Within r2SCAN+rVV10, a Cd-for-vanadium substitution (Cd_{V}) in VMgO3 [Cmcm] (substitution level 1/8) (remark: doubtful: it includes the strain energy of another functional's geometry) is found to have a substitution energy of 4.99 eV. A Nb-for-Zr substitution (Nb_{Zr}) in AgAuZrMg [F-43m] (substitution level 1/8) was studied in DFT-r2SCAN, where its substitution energy equals 1.46 eV. A Ni-for-Pd substitution (Ni_{Pd}) (site 3 of 4) in keithconnite (Pd20Te7) (substitution level 1/20) was studied in r2SCAN+rVV10 (remark: doubtful: it includes the strain energy of another functional's geometry), where its substitution energy equals 0.77 eV. Within BEEF-vdW, a S-for-Se substitution (S_{Se}) in CuSc2Se [P21/m] (substitution level 1/8) (remark: doubtful: it includes the strain energy of another functional's geometry) is found to have a substitution energy of -0.67 eV. As substituting for Si (site 2 of 2) in 4H-SiC [P63mc] (1 in 16) was studied in DFT-r2SCAN, where its substitution energy equals 3.78 eV. Within DFT (LDA), a Bi-for-Te substitution (Bi_{Te}) (next to 2 Hf and 1 Zr) in ZrHf3S5Te3 [Pm] (substitution level 1/6) (remark: doubtful: it includes the strain energy of another functional's geometry) is found to have a substitution energy of 1.25 eV. Within r2SCAN+D3(BJ)-ATM, a Cd-for-Cu substitution (Cd_{Cu}) in CuRbO [I4/mmm] (substitution level 1/12) is found to have a substitution energy of 1.17 eV. Within DFT-r2SCAN, Zn substituting for Ga (site 6 of 6) in Ga6AlP2As5 [Cm] (1 in 12) is found to have a substitution energy of 0.91 eV. Within SevenNet-0+D3(BJ) (machine-learned potential), S substituting for O (next to 1 Mg, 2 Sn and 1 Zn) in MgZn3Sn2O8 [C2/m] (1 in 16) is found to have a substitution energy of 3.08 eV. P substituting for Se in Cu2CdSnS2Se2 [Fmm2] (1 in 8) was studied in PET-OMat-S (machine-learned potential), where its substitution energy equals 0.84 eV. An As-for-Te substitution (As_{Te}) (next to 1 Au and 2 Sb) in AuBaSbTe3 [P21/m] (substitution level 1/12) was studied in DFT-HSE06, where its substitution energy equals 0.83 eV. Within r2SCAN+D4, an Ag-for-Hg substitution (Ag_{Hg}) (next to 1 Cl and 1 P) in Hg2PCl2 [C2/m] (substitution level 1/12) (remark: doubtful: it includes the strain energy of another functional's geometry) is found to have a substitution energy of 0.95 eV. A Ca-for-Mg substitution (Ca_{Mg}) (next to 1 Al, 4 Cu and 8 Mg) in AlCuMg2 [P4mm] (substitution level 1/16) was studied in DFT-HSE06 (remark: doubtful: it includes the strain energy of another functional's geometry), where its substitution energy equals 0.23 eV. A Rh-for-Pt substitution (Rh_{Pt}) (site 4 of 4) in ordered PtS0.25Se1.75 [P3m1] (substitution level 1/12) was studied in rVV10, where its substitution energy equals -0.26 eV. A Hf-for-Ta substitution (Hf_{Ta}) in SrTa2O6 (strontium metatantalate) [P4/mmm] (substitution level 1/8) was studied in DFT-PBEsol, where its substitution energy equals 0.83 eV. Within DFT-HSE06, a Pt-for-Ni substitution (Pt_{Ni}) in Al4Cu2NiRh [C2] (substitution level 1/4) is found to have a substitution energy of -0.85 eV.